formula, space group, case, method, remark, result
AuGeN₂V₄, P-6m2, -, r2SCAN+SOC, -, magnetic anisotropy constant -1.19 MJ/m³; magnetic anisotropy energy -0.18 meV per magnetic atom
BaAu4Bi4, P42/nmc, -, r2SCAN+rVV10, -, field gradient Vzz (Au) -11.7 ×10²¹ V/m²; field gradient's asymmetry (Au) 0.27
titanium difluoride, Pc, -, r2SCAN+U+rVV10, -, formation energy -3.0 eV per atom
2H-molybdenum sulfide selenide, -, -, r2SCAN+rVV10 shifted to the HSE06 gap, -, direct absorption at 589 nm 11 per μm
Rb4IrO5, I4, -, r2SCAN meta-GGA, -, field gradient Vzz (Ir) 59.3 ×10²¹ V/m²; field gradient's asymmetry (Ir) 0.00
AuGa₃Na, I4mm, -, r2SCAN meta-GGA, -, field gradient Vzz (Au) -19.4 ×10²¹ V/m²; field gradient's asymmetry (Au) 0.00
BiB2O4F, P32, Pb on Bi's site, r2SCAN with HSE06 band edges, -, transition level above valence band (+1/0) 1.31 eV; transition level below conduction band (+1/0) 4.64 eV
Ca₈Pd₅Pt, I-4, -, r2SCAN meta-GGA, -, field gradient Vzz (Pt) -6.17 ×10²¹ V/m²; field gradient's asymmetry (Pt) 0.00
Sr2FeScO5, Cmc21, -, r2SCAN+U, -, rms displacement along one axis at 298 K (Sr) 0.078 Å; rms displacement along one axis at 298 K (Fe) 0.070 Å; rms displacement along one axis at 298 K (Sc) 0.070 Å; rms displacement along one axis at 298 K (O) 0.082 Å
La6PtTe5, C2/m, -, r2SCAN+rVV10, -, field gradient Vzz (Pt) -18.4 ×10²¹ V/m²; field gradient's asymmetry (Pt) 0.29
Cu₂FePt₅, I4/mmm, -, r2SCAN+SOC, -, "orbital moments (spins along c, Fe) 0.064 μB; orbital moments (spins along c, Cu) -0.005 μB; orbital moments (spins along [110], Fe) 0.067 μB; orbital moments (spins along [110], Cu) -0.011 μB"
"a-Te-Sb-Ge (18 at.% Sb and 17 at.% Ge, balance Te)", -, -, r2SCAN with HSE06's shift, "a learned potential made the glass; this method failed a lab check: Tauc gap, between like materials", calculated Tauc gap 0.552 eV